At the r2SCAN level, Y2RhPtGa4 [Amm2] shows a plasma energy ħω_p of 4.40 eV, a √⟨v_F²⟩ of 5.22 ×10⁵ m/s, an interconnect figure of merit ρλ of 14.3 ×10⁻¹⁶ Ω m², a lowest plasma frequency ωp of 3.66 eV, a ħω_p (max) of 5.11 eV and a ρλ along the most favorable axis of 10.7 ×10⁻¹⁶ Ω m².